{"formula": "amorphous Si3N4 (F: 4.3 nm⁻², NH: 4.3 nm⁻²)", "case": "surface N atom (bonded to H, N and Si; 2.6 Å below the adsorbate-free surface's top heavy atom) beside adsorbed atomic O, coverage 0.86 per nm²", "xc": "HSE06 ΔSCF on r²SCAN+rVV10 geometries", "remark": "its lab check passed, but had no case like this; one small patch, and a learned potential made the glass; the surface is metastable, as it has a lower form; a bond of the surface opens", "core-level N 1s binding energy (from the vacuum level of the adsorbate-free surface, calibrated to one measured line) [eV]": 404.36, "core-level N 1s binding-energy shift (relative to the substrate's own line) [eV]": 1.45}
{"formula": "gaseous Rh(OH)3", "xc": "ωB97M-V//ωB97X-D3(BJ)", "ground-state spin multiplicity": 1}
{"formula": "slab of Si(110) whose top-layer atoms are each capped with one H", "case": "etch step (*Si)(*SiH)2SiH + F2(g) → (*Si)(*SiH)2SiF + HF(g) (F2 replacing H), 1.25 nm² cell", "xc": "r²SCAN+rVV10", "zero-point correction to the reaction energy (from the separated reactants to the separated products) [eV]": 0.04}
{"formula": "bare, unpassivated (-111) surface of the monoclinic polymorph of ZrO2", "case": "surface Zr atom (bonded to 6 O, and to N of the adsorbate; 0.8 Å below the adsorbate-free surface's top heavy atom; one of 2 alike) beside intact adsorbed Zr(NEtMe)4, coverage 0.75 per nm²", "xc": "PBEsol ΔSCF on r²SCAN+rVV10 geometries", "remark": "its lab check passed, but had no case like this; its calibration, in a metal, may not carry over; less sure for a transition metal in a compound", "core-level Zr 3d5/2 binding energy (from the vacuum level of the adsorbate-free surface, calibrated to one measured line) [eV]": 186.13}
{"formula": "amorphous In-Ga-Zn-O (In:Ga:Zn = 1:1:2)", "case": "Zn atom (bonded to 4 O at 1.90 to 2.03 Å) (the lower in coupling of 2 such), defect-free, quenched sample 8", "xc": "LAK on r²SCAN geometries", "remark": "such values missed their lab check; a learned potential made the glass", "quadrupole coupling C_Q of ⁶⁷Zn [MHz]": -21.7}
{"formula": "ZnO(10-10) (wurtzite, clean surface)", "case": "reacted MoF6 (split into F5MoO (with O from the slab, on Zn) and F (on Zn)), coverage 0.75 per nm²", "xc": "r²SCAN on r²SCAN+rVV10 geometries", "remark": "other products may be lower", "shift of the vacuum level by the adsorbate (relative to the adsorbate-free surface) [eV]": 0.64}
{"formula": "hydroxylated (010) surface of β-Ga2O3 with OH densities of 5.8 nm⁻² (terminal) and 5.8 nm⁻² (bridging)", "case": "C atom (in C9H21O3Ti; bonded to H, O and 2 C; C-O 1.41 Å, C-C 1.52 Å) of the adsorbed product of the step O-H* + Ti(OiPr)4 → O-Ti(OiPr)3* + iPrOH, coverage 0.73 per nm²", "xc": "PBEsol ΔSCF on r²SCAN+rVV10 geometries", "remark": "not checked against measurements; the product may have lower forms", "core-level C 1s binding-energy shift (relative to C bonded to H, O and 2 C in gaseous Ti(OiPr)4) [eV]": 0.18}
{"formula": "silicon carbide (SiC)", "sg": "P63mc", "case": "Cl_C at the C core of the basal-plane 90° Shockley partial dislocation, 4H polytype, Burgers vector 1/3⟨1-100⟩, line along ⟨11-20⟩, glide plane (0001), core structure: glide set, with the double-period reconstruction, one defect per 12.3 Å of line", "xc": "r²SCAN", "remark": "this method missed its lab check in Si", "binding energy to the dislocation (positive if they attract, Fermi level 0.48 eV above the valence band) [eV]": 1.94, "binding energy to the dislocation (positive if they attract, Fermi level 2.4 eV above the valence band) [eV]": 4.25}
{"formula": "wurtzite AlN(0001) film sandwiched between two Al(111) electrodes under short-circuit boundary conditions", "case": "8 cation planes thick, fcc Al strained to fit the film, abrupt single-domain model, polarized from bottom to top, with one N vacancy in the layer of cation plane 3 from the bottom, one per 58 Å², neutral cell", "xc": "r²SCAN+rVV10", "remark": "not checked against measurements; an electrode reconstructed", "distance from the emptied site to the nearest Al (after relaxation) [Å]": 1.86}
{"formula": "titanium monosilicide (TiSi)", "sg": "Pnma", "case": "one S atom captured by the Si monovacancy", "xc": "r²SCAN+rVV10 on rescaled r²SCAN geometries", "remark": "not checked against measurements", "log10 of the vacancies per host atom needed to trap half of the S (100 °C)": -77.1, "log10 of the vacancies per host atom needed to trap half of the S (400 °C)": -43.0, "log10 of the vacancies per host atom needed to trap half of the S (800 °C)": -27.3}
{"formula": "O vacancy with added 2 Cl near the interface of SiO2 on Si(001) (model 2)", "case": "0.8 Å into the Si from interface 1", "xc": "HISS", "remark": "one site in one model; a metastable level in HSE06; the passivant doesn't stay bonded at the defect; the same calculation in HSE06 missed its lab check", "transition level above valence band of Si (-1/-2) [eV]": 1.24}
{"formula": "amorphous In-Ga-Zn-O (In:Ga:Zn = 4:1:1)", "case": "O atom (bonded to 2 In and 1 Ga; 2.88 Å from the defect) at an O vacancy holding one H (charge +1; as H on metal; the missing O was bonded to 3 In and 1 Zn; nearest metals In at 2.2 Å, In at 2.3 Å, Zn at 2.5 Å, In at 2.6 Å and Ga at 3.3 Å)", "xc": "LAK on r²SCAN geometries", "remark": "such values missed their lab check; a learned potential made the glass", "quadrupole coupling C_Q of ¹⁷O [MHz]": 3.07}